Ge2N2O (space group Cmc21), Re substituting for Ge, 25% Re | DFT (r2SCAN) | M_tot per cell 1 Bohr magnetons
Ba2SrUO6 (space group R-3), neutral Ba vacancy, 30 atoms per supercell | DFT (PBEsol) | M_tot per cell 1.968 Bohr magnetons | largest single-site spin moment (m_max) 0.172 Bohr magnetons
AgCl (silver(I) chloride) (space group R3m), substitutional Se impurity at the Cl site (site 2 of 4), 1 of 16 replaced | r2SCAN+rVV10 (remark: doubtful: the moment doesn't fit the electron count, so bands are partly filled on this k-mesh) | M_tot per cell 0.778 Bohr magnetons | largest single-site spin moment (m_max) 0.214 Bohr magnetons
Cs2MnZnF6 (space group Fm-3m), substitutional In impurity at the Zn site, 1 of 4 replaced | optPBE-vdW | M_tot per cell 19 Bohr magnetons | largest single-site spin moment (m_max) 4.554 Bohr magnetons
Fr2KNiF6 (space group I4/mmm), neutral H interstitial, 30-atom cell | DFT (PBEsol) (remark: doubtful: the moment doesn't fit the electron count, so bands are partly filled on this k-mesh) | M_tot per cell 4.306 Bohr magnetons | largest single-site spin moment (m_max) 1.728 Bohr magnetons
LuAlB2O6 (space group R-3), substitutional N impurity at the O site, 1 of 24 replaced | r2SCAN+D3(BJ) | M_tot per cell 1 Bohr magnetons | largest single-site spin moment (m_max) 0.489 Bohr magnetons
BaLaF5 (space group C2/c), neutral Cu interstitial, 28 atoms per supercell | DFT (PBEsol) | M_tot per cell 1 Bohr magnetons | largest single-site spin moment (m_max) 0.158 Bohr magnetons
La3MoO6 (space group R-3), neutral H interstitial, 40-atom cell | DFT (PBEsol) (remark: not the ground state; doubtful: two programs disagree under PBEsol) | M_tot per cell 11 Bohr magnetons
PbTi3O7 (space group P21/m), Ag substituting for Pb, 1 in 4 | DFT-LDA | M_tot per cell 0.998 Bohr magnetons | largest single-site spin moment (m_max) 0.366 Bohr magnetons
Mn2O3 (dimanganese trioxide) (space group Ia-3), neutral H interstitial, 40 atoms per supercell | DFT (r2SCAN) | M_tot per cell 63 Bohr magnetons | largest single-site spin moment (m_max) 3.564 Bohr magnetons
CsSnGaF6 (space group P1), neutral F interstitial, 27-atom cell | HLE16 | M_tot per cell 1 Bohr magnetons
L12 Fe3Pt (space group Pm-3m), substitutional Ru impurity at the Pt site, 1 of 8 replaced | WC (remark: doubtful) | M_tot per cell 65.31 Bohr magnetons
Cd2ZnSSe2 (space group Pm), neutral Cd vacancy (site 2 of 4), 48 atoms per supercell | r2SCAN+D3(BJ)-ATM (remark: doubtful: the moment doesn't fit the electron count, so bands are partly filled on this k-mesh) | M_tot per cell 1.226 Bohr magnetons | largest single-site spin moment (m_max) 0.205 Bohr magnetons
α-CuI2O6, substitutional Cr impurity at the Cu site, 1 of 4 replaced | DFT (r2SCAN) | M_tot per cell 5 Bohr magnetons | largest single-site spin moment (m_max) 2.545 Bohr magnetons
MgCrP2O7 (space group C2), neutral O vacancy (site 3 of 4), 33 atoms per supercell | DFT (PBEsol) | M_tot per cell 12 Bohr magnetons | largest single-site spin moment (m_max) 3.272 Bohr magnetons
MnCoGa2 (space group P4/mmm), neutral Ga vacancy, 32 atoms per supercell | BEEF-vdW (remark: doubtful) | M_tot per cell 19.38 Bohr magnetons
K3PdH5 (space group P4/mbm), substitutional Ba impurity at the K site (10-fold site), 1 of 12 replaced | DFT (r2SCAN) | M_tot per cell 1 Bohr magnetons | largest single-site spin moment (m_max) 0.074 Bohr magnetons
Ag2FeGeSe4 (space group Pm), substitutional Sb impurity at the Ge site, 1 of 4 replaced | DFT (PBEsol) (remark: doubtful: it relaxed to a cell whose proportions differ from the given one's by over 8%) | M_tot per cell 0.187 Bohr magnetons | largest single-site spin moment (m_max) 3.035 Bohr magnetons
MgTiF6 (magnesium hexafluorotitanate) (space group R-3), substitutional Ga impurity at the Ti site, 1 of 4 replaced | optPBE-vdW | M_tot per cell 1 Bohr magnetons | largest single-site spin moment (m_max) 0.125 Bohr magnetons
NaMg2InSe4 (space group I-42m), substitutional Pb impurity at the In site, 1 of 5 replaced | r2SCAN+rVV10 | M_tot per cell 1 Bohr magnetons | largest single-site spin moment (m_max) 0.144 Bohr magnetons
Ruddlesden-Popper K3Ni2F7, neutral F vacancy (site 2 of 3), 24 atoms per supercell | DFT (PBEsol) (remark: not the ground state) | M_tot per cell 7 Bohr magnetons | largest single-site spin moment (m_max) 1.628 Bohr magnetons
Ba2SiSe4 (space group Ama2), neutral Ba vacancy (8-fold site), 28-atom cell | GAM (remark: doubtful: the moment doesn't fit the electron count, so bands are partly filled on this k-mesh) | M_tot per cell 1.84 Bohr magnetons | largest single-site spin moment (m_max) 0.191 Bohr magnetons
Cu3V2O8 (copper(II) orthovanadate) (space group P2_1/c), substitutional P impurity at the O site (site 2 of 4), 1 of 16 replaced | BLYP (remark: not the ground state) | M_tot per cell 1.001 Bohr magnetons | largest single-site spin moment (m_max) 0.376 Bohr magnetons
SrCaSi (space group P31m), substitutional Ga impurity at the Si site (next to 6 Ca and 3 Sr), 1 of 9 replaced | SOGGA (remark: doubtful) | M_tot per cell 0.221 Bohr magnetons | largest single-site spin moment (m_max) 0.008 Bohr magnetons
MgCu2P2O8 (space group P1), neutral Cu vacancy (site 2 of 2), 26 atoms per supercell | AM05 | M_tot per cell 1 Bohr magnetons | largest single-site spin moment (m_max) 0.559 Bohr magnetons
PH4Br (phosphonium bromide) (space group P4/nmm), neutral Br vacancy, 48 atoms per supercell | DFT-LDA (remark: doubtful) | M_tot per cell 0.481 Bohr magnetons | largest single-site spin moment (m_max) 0.036 Bohr magnetons
M'-type yttrium tantalate, substitutional Ru impurity at the Ta site, 1 of 4 replaced | r2SCAN+D3(BJ)-ATM | M_tot per cell 3 Bohr magnetons
Sc2CrSbO8 (space group Cmmm), neutral Sc vacancy, 24 atoms per supercell | DFT (PBEsol) (remark: doubtful) | M_tot per cell 0.000 Bohr magnetons | largest single-site spin moment (m_max) 0.000 Bohr magnetons
CsRbHCl (space group R3m), neutral H vacancy, 28 atoms per supercell | DFT (PBEsol) | M_tot per cell 1.002 Bohr magnetons | largest single-site spin moment (m_max) 0.017 Bohr magnetons
Zn4S2SeTe (space group I-4), substitutional Sb impurity at the Se site, 1 of 5 replaced | DFT (r2SCAN) | M_tot per cell 1 Bohr magnetons | largest single-site spin moment (m_max) 0.244 Bohr magnetons
LiBaSb (space group P6_3/mmc), substitutional Zn impurity at the Li site, 1 of 8 replaced | MS1 (remark: doubtful: the moment doesn't fit the electron count, so bands are partly filled on this k-mesh) | M_tot per cell 0.777 Bohr magnetons | largest single-site spin moment (m_max) 0.061 Bohr magnetons
Cs2SnCl4Br2 (space group I4/mmm), neutral Cs self-interstitial, 36 atoms per supercell | r2SCAN+D3(BJ) (remark: doubtful: the moment doesn't fit the electron count, so bands are partly filled on this k-mesh) | M_tot per cell 0.745 Bohr magnetons | largest single-site spin moment (m_max) 0.101 Bohr magnetons